{"compound": "rhombohedral Hf3O", "space_group": "R-3c", "system": "(01-12) surface plane", "method": "r²SCAN+rVV10", "γ_surf [J/m2]": 2.48}
{"compound": "orthorhombic BeSiN2", "space_group": "Pna21", "system": "(010) surface", "method": "HSE06, as a correction to r²SCAN+rVV10", "E_vac − E_VBM (HSE06) [eV]": 7.57, "depth of the HSE06 conduction band edge below the vacuum level at the most stable surface [eV]": 1.07}
{"compound": "rhombohedral PdFe7Se16", "space_group": "R-3", "system": "(21-31) surface plane", "method": "r2SCAN meta-GGA", "γ_surf [J/m2]": 0.61}
{"compound": "tetragonal Al6Ga2Fe", "space_group": "P4/nbm", "method": "r2SCAN meta-GGA", "E_f [eV/atom]": 0.01}
{"compound": "chalcopyrite SnBeAs2", "method": "r2SCAN meta-GGA", "theoretical VBM–CBM gap [eV]": 0.98}
{"compound": "cubic Bi4Ba3O12", "space_group": "Im-3m", "system": "(310) surface plane", "method": "r²SCAN+rVV10", "γ_surf [J/m2]": 0.96}
{"compound": "tetragonal Ti4UN4", "space_group": "I4/m", "method": "r2SCAN meta-GGA", "E_f [eV/atom]": -1.69}
{"compound": "tetragonal HgMgSi2As4", "space_group": "I-4", "system": "Ag interstitial defect", "method": "the study of a defect (r²SCAN, against HSE06's band edges)", "E_form (mid-gap Fermi level, growth conditions favoring the defect) [eV]": 1.47, "formation energy of the interstitial with the Fermi level at midgap, referenced to the pure element [eV]": 1.47}
{"compound": "tetragonal SnGaMn6C2", "space_group": "P4/mmm", "method": "r2SCAN meta-GGA", "site magnetic moment (max.) [μB]": 3.16, "μ_0M [T]": 0.00, "absolute spin polarisation at the Fermi level [%]": 3, "magnetic energy difference ΔE = E_other − E_FM (lowest-energy other order) [meV per magnetic atom]": -64}
{"compound": "orthorhombic VAgK2S4", "space_group": "Fddd", "method": "an optimally tuned hybrid (PBE-based)", "tuned fraction of short-range exact exchange [%]": 30.8, "⟨r²⟩ − ⟨r⟩² of the Wannier function used for tuning [Å²]": 7.91}
{"compound": "tetragonal Mo3Ta2", "space_group": "I4/mmm", "method": "optB86b-vdW", "E_f [eV/atom]": -0.19}
{"compound": "CaIn2Bi", "space_group": "P4/mmm", "method": "r²SCAN+rVV10", "mean atomic volume [Å^3/atom]": 27.4}
{"compound": "rhombohedral GaCoNa2O4", "space_group": "R-3m", "method": "r²SCAN+U", "total magnetic moment per atom [μB per atom]": 0.00}
{"compound": "cubic In6PtGe2O9", "space_group": "Fm-3m", "method": "r²SCAN+rVV10", "bulk modulus [GPa]": 145}
{"compound": "double perovskite MgLa2GeO6", "method": "r²SCAN+U, scaled to measurement", "r²SCAN+U emission energy E_em of Mn²⁺ [eV]": 1.67}
{"compound": "orthorhombic Ni6Sr3As4P2", "space_group": "Immm", "method": "r2SCAN meta-GGA", "total magnetic moment per atom [μB per atom]": 0.00}